First-principles data

Formula & Space group & Case & Method & Remark & Energy of substitution [eV] \\
\hline
Cs$_{2}$OsO$_{2}$F$_{4}$ & I4/mmm, no. 139 & N at the O position (NO), 1 out of 8 & r²SCAN & - & 3.87 \\
MgPd2Sb & Fm-3m & Sn substituting for Sb, 1 in 8 & HSE06 & - & -0.20 \\
orthorhombic CaGe$_{2}$O$_{5}$ & - & Bi at the Ca position (BiCa), 1 out of 4 & MACE-MPA-0+D3(BJ) (machine-learned potential) & - & 4.90 \\
ScInN2 & Pm & Si substituting for In (site 1 of 3), 1 in 6 & PBEsol & - & -0.42 \\
Ga$_{7}$AlP$_{3}$As$_{5}$ & Cm, no. 8 & S at the P position (SP) (site 3 of 3), 1 out of 6 & HSE06 & doubtful: it includes the strain energy of another functional's geometry & 0.77 \\
Si$_{2}$GeSn & P2/m, no. 10 & Al at the Si position (AlSi) (next to 1 Ge and 3 Si), 1 out of 16 & HSE06 & - & -0.20 \\
La$_{3}$ZnN & R-3c, no. 167 & B at the N position (BN), 1 out of 6 & PBEsol & - & 4.21 \\
Ta$_{2}$NbCN$_{2}$ & P3m1, no. 156 & P at the N position (PN) (next to 6 Ta), 1 out of 8 & HSE06 & - & 2.69 \\
Ba$_{2}$AuAg$_{3}$Sn$_{4}$ & P-4m2, no. 115 & In at the Au position (InAu), 1 out of 4 & rMS-RPBEl & doubtful: it includes the strain energy of another functional's geometry & 0.28 \\
La$_{2}$Pt$_{3}$Ga$_{4}$Al & P-4m2, no. 115 & Ba at the La position (BaLa), 1 out of 8 & r²SCAN & - & 1.23 \\
Mg2SiO4 & P-3m1 & Na substituting for Mg (site 1 of 2), 1 in 12 & PBEsol & - & 4.27 \\
Al$_{5}$As$_{3}$Sb$_{2}$ & R3m, no. 160 & P at the As position (PAs) (site 1 of 3), 1 out of 21 & LDA & doubtful: it includes the strain energy of another functional's geometry & -0.13 \\
Hf$_{5}$S$_{8}$ & R-3m, no. 166 & N at the S position (NS) (3-fold site), 1 out of 16 & vdW-DF-C09 & doubtful: it includes the strain energy of another functional's geometry & 0.35 \\
Hf$_{2}$IrSi$_{2}$ & C2/m, no. 12 & Bi at the Si position (BiSi), 1 out of 12 & PBEsol & - & 4.03 \\
stannite CZTS & - & Pb at the Zn position (PbZn), 1 out of 4 & TM & doubtful: it includes the strain energy of another functional's geometry & 1.62 \\
Pb$_{3}$Hf$_{2}$SnO$_{9}$ & P3m1, no. 156 & N at the O position (NO) (site 2 of 3), 1 out of 18 & MACE-MPA-0+D3(BJ) (machine-learned potential) & - & 4.49 \\